{"compound": "triclinic HfZrO4(001) [baddeleyite (001)]/tetragonal SnO(001) heterojunction", "method": "r²SCAN+rVV10 with HSE06 band edges", "ΔEv (HfZrO4 relative to SnO) [eV]": -3.18, "ΔEc (HfZrO4 relative to SnO) [eV]": 1.95}
{"compound": "tetragonal AgAlS2(103)/tetragonal CuInS2(103) heterojunction", "method": "r²SCAN+rVV10 with HSE06 band edges", "remark": "not checked against measurements", "ΔEv (AgAlS2 relative to CuInS2) [eV]": -0.93, "ΔEc (AgAlS2 relative to CuInS2) [eV]": 1.07}
{"compound": "cubic Mg2Ge(111)/rhombohedral MgTiO3(0001) heterojunction", "method": "r²SCAN+rVV10 with HSE06 band edges", "ΔEv (Mg2Ge relative to MgTiO3) [eV]": 4.67, "ΔEc (Mg2Ge relative to MgTiO3) [eV]": -0.17}
{"compound": "tetragonal AlGaAs2(100) [zincblende (110)]/tetragonal CuAlSe2(110) heterojunction", "method": "r²SCAN+rVV10 with HSE06 band edges", "remark": "not checked against measurements", "ΔEv (AlGaAs2 relative to CuAlSe2) [eV]": 0.60, "ΔEc (AlGaAs2 relative to CuAlSe2) [eV]": 0.04}
{"compound": "F-43m VFeSb(100) on I-4 Cu2ZnSnSe4(100)", "method": "r²SCAN+rVV10 with HSE06 band edges", "ΔEv (VFeSb relative to Cu2ZnSnSe4) [eV]": -0.08, "ΔEc (VFeSb relative to Cu2ZnSnSe4) [eV]": 0.60}
{"compound": "I-42d AgGaS2(101) on I4/mcm SrS2(112)", "method": "r²SCAN+rVV10 with HSE06 band edges", "ΔEv (AgGaS2 relative to SrS2) [eV]": -0.54, "ΔEc (AgGaS2 relative to SrS2) [eV]": -0.65}
{"compound": "hexagonal CdSe(11-20)/tetragonal Ca2ZnN2(001) heterojunction", "method": "r²SCAN+rVV10 with HSE06 band edges", "ΔEv (CdSe relative to Ca2ZnN2) [eV]": -1.10, "ΔEc (CdSe relative to Ca2ZnN2) [eV]": -1.24}
{"compound": "R-3 MgPdF6(01-12) on P212121 Ag2GeO3(010)", "method": "r²SCAN+rVV10 with HSE06 band edges", "ΔEv (MgPdF6 relative to Ag2GeO3) [eV]": -2.96, "ΔEc (MgPdF6 relative to Ag2GeO3) [eV]": 0.04}